First-principles data

LAK run on Au finished: longitudinal speed of sound = 2.59 km/s, transverse speed of sound = 0.838 km/s, Debye temperature = 105 K; vs experimental value: longitudinal speed of sound 3200 m/s, or 3.2 km/s (typical value), transverse speed of sound 1200 m/s (293 K, hard drawn), Debye temperature 175 K (from electrical resistivity)